Calculated properties

Formula; Symmetry; Case; Method; Remark; Result
β-gallium oxide; -; W-on-Ga substitution (W_Ga), charge 0, spin 3/2, on the Ga site with 6 O at a mean 2.00 Å, about Cs symmetry, nucleus: Ga with 6 O at 1.92 to 2.08 Å, 3.1 Å from the atom with the most spin, mean of 2 alike; DD-PBE0 on HSE06 geometries; -; "⁶⁹Ga quadrupolar coupling constant CQ -8.15 MHz; Voronoi spin population of the atom 0.012 electrons"
a bilayer of SnSSe (S-Sn-Se from the bottom) on SnSSe (Se-Sn-S from the bottom) sliding from AcB CaB to AcB AbC stacking; -; sites lettered from the bottom, anions in capitals; DFT-LDA; not checked against measurements; "shear domain-wall energy per unit length in the FK model 0.890 eV/nm; tensile domain wall energy (Frenkel-Kontorova model) 1.451 eV/nm; domain wall (DW) width (tensile type, Frenkel-Kontorova estimate) 4.76 nm"
amorphous multicomponent oxide with In, Ga and Zn cations in a mole ratio of 2:1:3; -; "Zn atom (bonded to 4 O; to 5 O without the defect; 2.41 Å from the defect) at an O vacancy (charge 0; the missing O was bonded to 3 In and 1 Zn; nearest metals In at 2.2 Å, In at 2.3 Å, Zn at 2.4 Å, Zn at 3.2 Å and Zn at 3.2 Å)"; r2SCAN meta-GGA; "not checked against measurements; a learned potential made the glass; it may ionize in a larger cell; includes a lasting rearrangement of the glass; with the core hole its sign may differ"; "ΔEB(Zn 1s, initial state) with respect to the pristine-film Zn average 0.13 eV; initial-state chemical shift of the Zn 1s XPS binding energy from the same atom's defect-free value 0.21 eV"
β-Si3N4(0001) with 6.0 F and 6.0 NH per nm²; -; ligand transfer F* + AlCl(CH3)2 → CH3* + AlFCl(CH3), which hands CH3 to a top Si atom (originally bonded to 3 N and 1 F), 1.50 nm² cell; ωB97M-V//r2SCAN+rVV10 with a CCSD(T) cluster correction; "r2SCAN+rVV10 missed its lab check on barriers; a higher saddle may lie on the way"; "reaction barrier with respect to the adsorbed reactant 1.86 eV; ΔETS (relative to the separated reactants) 0.95 eV; reverse barrier from the adsorbed products 1.73 eV; effective activation energy Ea,eff (largest uphill climb from any state to a later one, desorption included) 1.86 eV"
isolated gallium adatom on an unsupported 2H-WSe2 monolayer; -; -; HSE06 hybrid DFT; -; "stable defect charge q (EF = midgap) 1 e; upper limit of the stable charge-state range 1 e; minimum stable defect charge q_min 0.00 e"
bilayer of GaSe-type Ga2SeTe (Se-Ga-Ga-Te from the bottom) on SnSe2 in AbC AccA stacking; -; sites lettered from the bottom, anions in capitals, strained to a common lattice; rev-vdW-DF2; "not checked against measurements; rough, as the gap is nearly or fully closed; sensitive to the choice of valence shells"; van der Waals gap (distance between facing atomic planes) 3.084 Å
initially bare α-Al2O3(1-102), after replacing 6.6 O per nm² by S; -; reaction O(surface) + H2S(g) → S(surface) + H2O(g), 1.22 nm² cell; HSE06//r2SCAN+rVV10; "not checked against measurements; a rebuilt layer, which a real surface needn't reach"; "average reaction energy from zero to this coverage 0.62 eV; incremental reaction energy, averaged from 4.1 per nm² up to this coverage 0.57 eV"
amorphous In-Ga-Zn oxide (In:Ga:Zn = 10:1:1); -; "O atom (bonded to 3 In; 3.99 Å from the defect) at interstitial H (charge +1; as a hydroxyl; nearest metals In at 2.5 Å, In at 2.6 Å, In at 2.6 Å, In at 2.8 Å and In at 3.1 Å)"; HSE06 on r2SCAN geometries; "such values missed their lab check; a learned potential made the glass; includes a lasting rearrangement of the glass"; ¹⁷O C_Q 3.29 MHz
rutile titanium dioxide; -; Pt-on-Ti substitution (Pt_Ti), charge +2, spin 1, about C1 symmetry, nucleus: O with 3 Ti at 1.96 to 1.97 Å, 2.76 Å from the atom with the most spin, mean of 3 alike; DD-PBE0 on HSE06 geometries; -; "¹⁷O isotropic hyperfine coupling constant -2.22 MHz; axial component of the ¹⁷O hyperfine tensor, (A∥ − A_iso)/2 -1.60 MHz; nuclear quadrupole coupling constant of ¹⁷O 1.55 MHz; Voronoi spin population of the atom 0.025 electrons"
diamond (carbon); -; N interstitial defect (N_i), charge -1, C2v symmetry, local vibrational mode: the highest of 2, mainly a stretch of C-N; PBEsol at r2SCAN's lattice; -; mode frequency (harmonic) 1839 cm^-1
amorphous In-Ga-Zn oxide (In:Ga:Zn = 1:1:2); -; "Zn atom (bonded to 5 O; 3.20 Å from the defect) at an O vacancy with one H 2.2 Å away (charge -1; as H on metal; the missing O was bonded to 2 Ga and 1 Zn; the metals nearest to the vacant site are Ga at 1.6 Å, Zn at 1.7 Å, Ga at 2.7 Å, Zn at 3.1 Å and Zn at 3.2 Å)"; HSE06 on r2SCAN geometries; "such values missed their lab check; a learned potential made the glass; metals trap two of the electrons, and in HSE06 such forms are almost never as stable as charge +1; includes a lasting rearrangement of the glass; the sign means little, as η is near 1"; ⁶⁷Zn quadrupolar coupling constant C_Q -30.8 MHz
bixbyite In2O3; Ia-3; B on In's site, C2-symmetric In site, charge +2, B relaxed off the site, no free-carrier scattering; HSE06 (partly with r2SCAN force constants) + T-matrix and Boltzmann transport; "the same calculation in r2SCAN missed its lab check on dopants that give free carriers; the defect's scattering is probably a little low"; "κ_lat(300 K) at a defect concentration of 1×10¹⁷ cm⁻³ 12.7 W/m-K; phonon thermal conductivity at 300 K and a defect density of 1 × 10¹⁸ cm⁻³ 12.7 W/m-K; kL (300 K, defect conc. 1e19 cm⁻³) 12.2 W/m-K; κph (T = 300 K, N_def = 1 × 10²⁰ cm⁻³) 9.40 W/m-K"
cubic gallium arsenide; -; Zn interstitial defect (Zn_i), charge +1, 1 unpaired electron, no free-carrier scattering, 1e20 defects/cm³; r2SCAN + T-matrix and Boltzmann transport; "this method missed its lab check on dopants that give free carriers; the defect's scattering is probably a little low; leaves out scattering by the defect's spin or reorientation"; "lattice thermal conductivity (LTC) at T = 200 K 34.8 W/m-K; lattice thermal conductivity (LTC) at T = 400 K 19.8 W/m-K; lattice thermal conductivity (LTC) at T = 600 K 13.8 W/m-K"
clean NiAl(110); -; ordered monolayer of the thiol C12H26S (R-SH → RS* + ½ H2, R = dodecyl), 4.33 molecules per nm², 1 per cell; rev-vdW-DF2; -; "number of gauche dihedrals in the tail chains 0 per cell; ⟨N_bonds⟩ (molecule–surface) 2 per molecule; adsorbate sulfur to surface nickel bond length 2.27 Å; adsorbate sulfur to surface aluminum bond length 2.36 Å"
Ni_1 on Pt(100); -; -; transition-state theory on r2SCAN+rVV10; this method missed its lab check on barriers; "surface-diffusion hop rate per path, lowest-barrier direction, 25 °C 0.00014 s⁻¹; surface-diffusion hop rate per path, lowest-barrier direction, 100 °C 0.29 s⁻¹; surface-diffusion hop rate per path, lowest-barrier direction, 250 °C 1700 s⁻¹; surface-diffusion hop rate per path, lowest-barrier direction, 400 °C 210000 s⁻¹"
interstitial C near the interface of nitrided SiO2 on the polar faces of 4H-SiC; -; 1.2 Å into the amorphous SiO2 from interface 1, the Si face, (0001), of 4H-SiC against nitrided SiO2, bonded to 1 C + 1 H at charge +2, bonded to 1 C + 1 H + 2 Si at charge -2; HSE06 hybrid DFT; "one site in one model; shallow levels aren't counted; the defect moves or rebonds away from this site"; "equilibrium charge state for EF = E_VBM of 4H-SiC 2 e; stable charge state at the CBM of 4H-SiC -2 e"
Si(CH3)(OH)2–OSiH3 + HF2⁻(aq) (Si–O cleavage, low-k SiCOH cluster model); -; no further explicit waters, etchant at 1 mol/L, associative path; LC-ωPBE-D3(BJ)/SMD//B3LYP-D4; "this method missed its lab check; with so few waters the separated reactants lie too high, so the etchant seems too reactive"; "Gibbs free energy of association of the separated reactants into the reactant complex at 25 °C -0.3 kJ mol⁻¹; Gibbs free energy of the first transition state (Si-F bond formation) relative to the separated reactants at 25 °C 48.3 kJ mol⁻¹; Gibbs energy of the addition intermediate at 25 °C measured from the isolated reactants 36.8 kJ mol⁻¹; relative free energy of TS2 at 25 °C (Si-O cleavage, separated reactants taken as zero) 47.7 kJ mol⁻¹; ΔG(separated reactants → product complex) at 25 °C 7.9 kJ mol⁻¹"
a-In-Zn-O (cation ratio In:Zn = 1:5); -; "O atom (bonded to 4 Zn; 3.84 Å from the defect) at interstitial H (charge -1; as H on metal; nearest metals In at 1.8 Å, Zn at 2.7 Å, In at 2.8 Å, Zn at 2.9 Å and Zn at 2.9 Å)"; HSE06 on r2SCAN geometries; "such values missed their lab check; a learned potential made the glass; usually not the lowest form at this charge; includes a lasting rearrangement of the glass"; ¹⁷O C_Q 2.84 MHz
amorphous In-Ga oxide (In:Ga = 1:2); -; O atom (bonded to 1 In and 2 Ga at 1.83 to 2.12 Å), defect-free, quenched sample 5; LAK on r2SCAN geometries; "such values missed their lab check; a learned potential made the glass"; ¹⁷O C_Q 4.09 MHz
Al7BN8; Cm; Ir on Al's site, an ordered alloy, on the 4b site with 4 N neighbours at a mean 1.90 Å; HSE06 hybrid DFT; -; "Ir–N nearest-neighbour bond length for charge +3 1.80 Å; off-center displacement of Ir (charge state +3) 0.22 Å; Ir–N nearest-neighbour bond length for charge +2 1.83 Å; off-center displacement of Ir (charge state +2) 0.27 Å; Ir–N nearest-neighbour bond length for charge +1 1.95 Å; off-center displacement of Ir (charge state +1) 0.25 Å"
the gas-phase ligand exchange MoCl4 + Al(C2H5)3 → Mo(C2H5)Cl3 + Al(C2H5)2Cl; -; -; ωB97X-D3(BJ); -; "first reactant's reacting Mo–Cl bond length 2.22 Å; Mo–Cl Mayer bond order in the first reactant (reacting bond) 1.12; q(Mo) (Hirshfeld, reactant 1) 0.61 e; R_Al–C (reacting bond in reactant 2) 1.96 Å; MBO(Al–C) for the reacting bond in the second reactant 1.03; Al Hirshfeld charge (reactant 2) 0.57 e"
silicon-I; -; Cr–Zn defect pair (Cr_i–Zn_Si), charge -1, spin 5/2, about C3v symmetry; PBEsol on HSE06 geometries; -; "sum of Cr atomic spin populations 3.03 electrons; sum of Si atomic spin populations 1.91 electrons; sum of Zn atomic spin populations 0.06 electrons"
diffusion of the Cu vacancy along the coincidence interface of Al-terminated θ-CuAl2(001) with N-terminated WC-type TaN(0001); -; matched at 3:15 surface cells, rotated by 15°, TaN strained by 0.1% and -3.7%; r2SCAN meta-GGA; "this method missed its lab check; an idealized interface"; E_seg relative to the same defect in bulk CuAl2 (negative = bound) -0.79 eV
pristine (0001) facet of Co; -; ordered monolayer of the alkyne C8H6 (R-C≡CH → RCC* + ½ H2, R = phenyl), 3.17 molecules per nm², 1 per cell; optB88-vdW on rev-vdW-DF2 geometries; "not checked against measurements; uncertain by about 0.2 μB"; adsorbate-induced shift in the spin moment of the FM slab -1.6 μB per molecule
rutile SnO2; P42/mnm; Ag on Sn's site, net spin 1 μB at charge 0 and 2 μB at charge -1; HSE06 hybrid DFT; such values missed their lab check; FWHM at 0 K of the luminescence from hole capture by a centre of charge -1 0.45 eV
Sn on Ta's site in amorphous Ta39Al14N47; -; mean over sites; PBEsol on r2SCAN geometries; "not checked against measurements; a learned potential made the glass"; E_sub with μ_Sn and μ_Ta set to the bulk elements 3.06 eV
amorphous multicomponent oxide with In, Ga and Zn cations in a mole ratio of 3:1:1; -; "O atom (bonded to 2 In and 1 Zn; 3.55 Å from the defect) at interstitial H (charge +1; as a hydroxyl; nearest metals Ga at 2.4 Å, Zn at 2.4 Å, Zn at 2.7 Å, In at 3.0 Å and In at 3.2 Å)"; HSE06 on r2SCAN geometries; "such values missed their lab check; a learned potential made the glass; the sign means little, as η is near 1"; ¹⁷O C_Q 5.01 MHz
LiF(100) surface; -; ligand transfer F* + SiCl4 → Cl* + SiFCl3, which hands Cl to a top Li atom (originally bonded to 5 F), 1.18 nm² cell; transition-state theory on HSE06-D3(BJ)//r2SCAN+rVV10; "r2SCAN+rVV10 missed its lab check on barriers; a higher saddle may lie on the way; a lower path may exist; the saddle covers only a later part of the step"; "log10 of the reaction rate per free site (s⁻¹) from the gas at 1 Torr and 150 °C -3.1; log10 of the reaction rate per free site (s⁻¹) from the gas at 1 Torr and 250 °C -2.3; log10 of the reaction rate per free site (s⁻¹) from the gas at 1 Torr and 350 °C -1.7; log10 of the kinetic constant in s⁻¹ for the adsorbed molecule passing over the barrier at 150 °C 0.7; log10 of the kinetic constant in s⁻¹ for the adsorbed molecule passing over the barrier at 250 °C 2.8; log10 of the kinetic constant in s⁻¹ for the adsorbed molecule passing over the barrier at 350 °C 4.3"
a-Ga-Zn-O (cation ratio Ga:Zn = 1:2); -; "O atom (bonded to 1 Ga and 2 Zn; 3.40 Å from the defect) at interstitial H (charge +1; as a hydroxyl; nearest metals Ga at 2.5 Å, Zn at 2.5 Å, Zn at 2.8 Å, Ga at 3.0 Å and Zn at 3.3 Å)"; LAK on r2SCAN geometries; "such values missed their lab check; a learned potential made the glass; includes a lasting rearrangement of the glass"; ¹⁷O C_Q 4.80 MHz
baddeleyite-type hafnium oxide; -; Cu–Lu defect pair (Cu_i–Lu_Hf), in its lowest form at each charge; DD-r2SCAN; not checked against measurements; "relaxation volume for q = +1, EF at the VBM 11.5 Å³; charge-state +1 relaxation volume, Fermi level pinned to the conduction band edge 12.8 Å³"
gas-phase reaction TaHBr4 + H2 → TaH2Br3 + HBr; -; -; transition-state theory with Eckart tunneling on ωB97M-V//ωB97X-D3(BJ); this method missed its lab check on rates; "log10 of the bimolecular rate constant in cm³/(molecule·s) at 100 °C (high-pressure limit) -29.4; log10 of the bimolecular rate constant in cm³/(molecule·s) at 200 °C (high-pressure limit) -25.6; log10 of the bimolecular rate constant in cm³/(molecule·s) at 300 °C (high-pressure limit) -23.1; log10 of the bimolecular rate constant in cm³/(molecule·s) at 400 °C (high-pressure limit) -21.4"
gas-phase reaction SiBr3OCH3 + CH3OH → SiBr2(OCH3)2 + HBr; -; -; ωB97M-V//ωB97X-D3(BJ); -; "κ_Eckart (highest TS, 100 °C) 1; κ_Eckart (highest TS, 200 °C) 1; κ_Eckart (highest TS, 300 °C) 1; κ_Eckart (highest TS, 400 °C) 1"